Computed values

When Mn₄Ni₃As₄ [P4̄3m, No. 215] is calculated with r2SCAN, the density is 6.84 g/cm³, the energy above competing phases is -11 meV/atom, the cohesive energy is 3.92 eV/atom and the states at Fermi level is 0.32 per eV per atom.

When Mn₇O₈(PO₄) [I4₁/acd, No. 142] is calculated with r2SCAN+U, the density is 4.71 g/cm³, the energy above competing phases is -13 meV/atom and the states at Fermi level is 0.25 per eV per atom.

When W₃N₅ [Cm, No. 8] is calculated with r2SCAN, the density is 12.51 g/cm³, the energy above competing phases is 35 meV/atom, the cohesive energy is 6.47 eV/atom and the states at Fermi level is 0.02 per eV per atom. As measured, W0.6N (alloy, δ_H^IV, P63) has a density of 10.63 g/cm³ (film, X-ray density from approximate composition).

When Fe₃Ni₂ [C2/m, No. 12] is calculated with PBEsol, the density is 8.68 g/cm³, the energy above competing phases is 80 meV/atom and the states at Fermi level is 0.96 per eV per atom.

When Y₂TiAl [Pmma, No. 51] is calculated with r2SCAN, the density is 4.21 g/cm³, the energy above competing phases is 176 meV/atom, the cohesive energy is 4.22 eV/atom and the states at Fermi level is 0.73 per eV per atom.

When CrV₂O₃F₃ [Pmn2₁, No. 31] is calculated with r2SCAN+U, the density is 4.41 g/cm³ and the energy above competing phases is 11 meV/atom.

When Dy₂Mn₃Si₅ [P4/mnc, No. 128] is calculated with r2SCAN, the density is 6.78 g/cm³, the energy above competing phases is -11 meV/atom and the states at Fermi level is 0.40 per eV per atom.

When AlZr3N5 [C2/m] is calculated with r2SCAN, the density is 5.36 g/cm³, the energy above competing phases is 36 meV/atom and the cohesive energy is 6.69 eV/atom.